First-principles data

According to rev-vdW-DF2, CdI2-type FeBr2 (P-3m1) has a lattice constant a of 3.674 Å, a unit-cell parameter c of 6.214 Å, a ρ of 4.930 g cm⁻³, a mean NN distance of 2.602 Å, a distance from bromine to the closest atom in its first coordination shell of 2.602 Å and a distance from Br to its farthest first-shell neighbor of 2.602 Å. When it is measured, a = 3.74 Å (CdI2 type) and the density is 4.636 g/cm³ (C6).